DFT results

| Crystal | Space group | System | Method | Remark | Result |
|---|---|---|---|---|---|
| BaZnO₂ | P3₁21, trigonal | - | py-sc-fermi, on r2SCAN's energies with HSE06's band edges | or less | base-10 logarithm of the conduction-band electron concentration (cm⁻³) at T = 300 K 8.1 |
| YZnPO | P4/nmm, tetragonal | - | r2SCAN+rVV10 | - | incompressibility 91 GPa |
| (1̄11) Cu₈Sn₃GeS₁₂ surface | P1, triclinic | - | r²SCAN | - | surface energy per unit area 0.38 J/m^2 |
| BaIn2 | Imma | - | r²SCAN | - | atomic volume 32.6 Å^3/atom |
| Y₅SiS₄ | I4/m, tetragonal | - | r2SCAN+rVV10 | - | shear modulus 58 GPa; Young's modulus (Y) 145 GPa |
| Nd2InTe | Cmcm | - | r2SCAN+rVV10 | - | formation energy E_f of the most favorable swap defect between two different elements 0.78 eV |
| Rb₃SiO₃(NH₂) | P1̄, triclinic | - | HSE06 | - | calculated min. direct gap 4.93 eV |
| V₂SiC | P6₃/mmc, hexagonal | neutral silicon-site vacancy, Si-rich regime | r²SCAN | - | formation energy E_f 1.22 eV |